DFT results

Crystal & Symmetry & System & Theory & Remark & Result \\
\hline
gaseous hexacarbonylchromium (Cr(CO)6) & - & Cr atom (bonded to 6 C), isolated molecule & r²SCAN+rVV10 & - & bond length d(Cr-C) 1.89 angstrom \\
rutile TiO2 (112)[1-10] symmetric tilt grain boundary & - & - & PBEsol & from thin grains and few k-points, so it can be tenths of an eV off; may depend on the cell's size & theoretical E_g 2.06 eV \\
a-Si3N4 slab terminated by NH2 (4.3 nm⁻²) and NH (4.3 nm⁻²) & - & HfCl4 adsorbed on a full inhibitor layer of butanoic acid (bound by nPrCOOH + NH2* → C4H7O2* + NH3; 4.3 per nm²), less one molecule per cell,, 1.16 nm² cell & r²SCAN+rVV10 & not checked against measurements; one patch of a glass that a learned potential made; the slab has a lower form & energy of molecular adsorption, with negative values meaning bound -1.49 eV \\
gaseous Ga(vinyl)3 & - & name: trivinylgallium & CCSD(T)//ωB97X-D3(BJ) & not checked against measurements & vertical ionisation energy (VIE) 9.79 eV; AIE 8.87 eV; adiabatic electron affinity E_ea 0.27 eV; vertical detachment energy of the anion 0.75 eV \\
CHNH* dissociation into CH* and NH* on the Al/Ir-terminated IrAl(110) surface & - & - & harmonic transition-state theory on optB88-vdW//rev-vdW-DF2 & the same calculation in rev-vdW-DF2 missed its lab check on barriers & log10 k_fwd (s⁻¹) at 200 °C 0.2; log10 k_fwd (s⁻¹) at 300 °C 2.4; log10 k_fwd (s⁻¹) at 400 °C 4.0; log10 of the site-normalized backward rate constant in s⁻¹ at unit coverages, 300 °C 3.3 \\
clean AlN (10-10) & - & reaction H2O(g) → OH* + H* (dissociative adsorption; OH goes to the Al atom and H to the N atom) at two top atoms that surface each other across a trough (bare Al and bare N), 1.23 nm² cell & ωB97M-V//r²SCAN+rVV10 & not checked against measurements & ΔE_rxn from the separated reactants to the product -2.82 eV \\
cubic Cu & Fm-3m & pair of substitutional aluminum (replacing copper) and interstitial oxygen atoms, 108-site supercell, 1.77 Å apart, sharing no host neighbours, O beside 5 Cu & PBEsol on rescaled r²SCAN geometries & not checked against measurements & pair binding energy (positive when binding is favorable) 0.648 eV \\
4H-SiC & - & Zr hopping between interstitial positions, path: the lowest for long-range travel within one plane, charge +4 & HSE06 & not checked against measurements & lowest principal component of the activation elastic dipole tensor, transition state minus the orientation average of the ground state (positive if the crystal expands) -12.1 eV; intermediate principal component of the activation elastic dipole, saddle point minus orientation-averaged ground state (positive if it expands the crystal) -2.3 eV; max. principal value of the migration dipole tensor, transition state minus orientational average of the ground state (> 0 for expansion) 11.2 eV \\
amorphous SiO2 surface with an OH density of 4.1 nm⁻² & - & reaction O-H* + MoCl5 → O-MoCl4* + HCl at a full inhibitor layer of butylphosphonic acid (bound by BuPO3H2 + OH* → PC4H10O3* + H2O; 3.4 per nm²), 1.45 nm² cell & r²SCAN+rVV10 & not checked against measurements; one patch of a glass that a learned potential made; the slab has a lower form & reaction energy from the separated reactants to the separated products 0.61 eV \\
In-substituted wurtzite GaN (33.3% cation-site substitution) & - & (0001) film at 0% biaxial strain, one quasi-random Ga32In16N48 cell & PBEsol & not checked against measurements & static dielectric constant in the c-plane, strain-clamped 11.55; clamped static relative permittivity along the c axis 12.80 \\
Si-terminated PtSi(011) with one Si atom in the surface plane replaced by C & - & axes b < a < c & rev-vdW-DF2 & this method missed its lab check on pure metals; metastable, as the impurity lies lower away from the site & substitution energy E_subst with CH4 gas minus 2 H2 as the C source and solid Si as the Si sink 4.71 eV; segregation energy E_seg with respect to the same type of site at a depth of 5.1 Å (negative if this site is favoured) -0.24 eV \\
gaseous AsHBr2 & - & name: dibromoarsine & CCSD(T)//ωB97X-D3(BJ) & - & vertical ionisation energy (VIE) 9.95 eV \\
P at the [1-210](10-12) STGB in hcp Ru (tilt axis [1-210], boundary plane (10-12)) & - & one solute atom per 0.69 nm² & PBEsol & the same calculation in r2SCAN missed its lab check & segregation energy at the most stable site, relative to a substitutional site in bulk Ru (negative = favorable segregation) -1.52 eV \\
hydrolytic B-O cleavage of BF2-OSi(OH)3 (a cluster representing borosilicate glass) by aqueous acid (H3O⁺) & - & 3 further explicit waters, etchant at 1 mol/L, associative path & PBE0-D3(BJ)/SMD//B3LYP-D4 & this method missed its lab check; no saddle was found, so a constrained structure stands in for it; probably too high, as the hydronium must stay beside the bond & ΔG(TS3, B–O cleavage + H transfer) vs. separated reactants at 25 °C 43.5 kJ/mol \\
slab model of the monoclinic Hf0.5Zr0.5O2 (111) surface (P21/c, free-standing, 5 cation layers) & - & Hf and Zr in alternate planes, with 1 × (3 O replaced by 2 N) on each face per 49 Å² cell & r²SCAN+rVV10 & not checked against measurements & mean bond length of N bound to 4 cations (inside the film) 2.13 Å; mean Bader charge of N bound to 4 cations (inside the film) -1.68 e \\
La in place of Hf paired with a vacancy of O at the 180° domain wall on (010) in polar orthorhombic (Pca21) HfO2 & - & with the tetragonal pattern reversed and the polar layers in register, which is locally Pbca, charge +1, defect at (0, 0, 0) and (0.25, -0.25, 0.25) of the non-polar parent's cell, 3-fold O site, one defect per 53 Å² of wall & r²SCAN+rVV10 & not checked against measurements; the defect's form is only metastable; uncorrected for its images' field, which can attract the wall & E_bind (defect–wall, positive when attractive) 0.068 eV; absolute energy difference between the two domains 0.000 eV \\
BHOC(CF3)(CHC(CF3)(O)) adsorbed on Ir(211) & - & - & r²SCAN+rVV10//rev-vdW-DF2 & the same calculation in rev-vdW-DF2 missed its lab check & formation energy referenced to gas-phase BH3, H2O, CH4, HF and H2 5.62 eV \\
c-BN & - & B-site C, charge -1, atom: C with 3 N at 1.48 to 1.49 Å and 1 B at 1.61 Å, part of the defect & PBEsol ΔSCF on r²SCAN geometries & such values missed their lab check & ΔE_B(C 1s) relative to C_N (q = -1) 5.23 eV \\
zinc-blende SiGe & F-43m & K hopping between interstitial positions, an ordered alloy, path: the lowest for long-range travel, charge +1 & PBEsol & not checked against measurements & migration barrier 1.38 eV \\
gaseous tetrakis(dimethylamido)tin (Sn(NMe2)4) & - & C atom (bonded to 3 H and N; one of 8 alike), isolated molecule & r²SCAN ΔSCF on r²SCAN+rVV10 geometries & - & C 1s core-electron binding energy (CEBE) relative to vacuum after calibration to a single measured line 290.97 eV; ΔBE(C 1s) vs. gas-phase CH4 (reference C bonded to 4 H) 0.13 eV; initial-state contribution to the carbon 1s chemical shift from carbon with 4 bonded hydrogen neighbours in CH4 vapour 0.99 eV; C 1s core-level shift minus its initial-state part, relative to C bonded to 4 H in gas-phase CH4 -0.86 eV \\
amorphous In-Ga-Zn oxide (In:Ga:Zn = 3:1:1) & - & Zn atom (bonded to 4 O at 1.97 to 2.11 Å), defect-free, quenched sample 3 & LAK on r²SCAN geometries & such values missed their lab check; a learned potential made the glass & ⁶⁷Zn NQCC (C_Q) 36.2 MHz \\
polar orthorhombic (Pca21) ZrO2 with Mg on 3.12% of the cation sites and compensating vacancies on 1.56% of the O sites & - & (111) film at -3% biaxial strain, one quasi-random Zr31MgO63 cell, uniform polarization reversal with the polar and spacer layers swapping roles & HSE06 on r²SCAN+rVV10 geometries & - & theoretical band gap (at the transition state) 5.19 eV \\
a-In–Ga–Zn–O with cation ratio In:Ga:Zn = 1:3:2 & - & Ga atom (neighbours O at 1.81, 1.84 and 1.88 Å; nearest metal Zn at 2.93 Å; 1.62 Å from the defect) with the most spin in its sphere at an O vacancy (charge +1; the missing O was bonded to 1 In, 1 Ga and 2 Zn; nearest metals Ga at 1.6 Å, Zn at 1.8 Å, In at 2.6 Å, Zn at 2.8 Å and Ga at 3.4 Å) & r2SCAN & not checked against measurements; a learned potential made the glass; this method's Ga and In couplings were 30 to 70% too small in two measured radicals; the isotropic part lacks core polarization; this form is never the stable one in HSE06 & ⁶⁹Ga isotropic hyperfine coupling constant 2081 MHz; principal value of A(⁶⁹Ga) with the smallest magnitude 2007 MHz; ⁶⁹Ga hyperfine principal value (intermediate in magnitude) 2010 MHz; ⁶⁹Ga hyperfine coupling A_zz (largest-magnitude principal value) 2225 MHz \\
trigonal Al3 Cu2 & P-3m1 & off-center C on the Cu site & r2SCAN & may depend on the cell's size & point-defect relaxation volume from a 180-site supercell calculation -1.4 Å^3; minimum interatomic distance between the defect atom and Al 1.92 angstrom; displacement of the C defect atom from its site center 0.92 angstrom; Bader charge of the C defect atom -3.12 e \\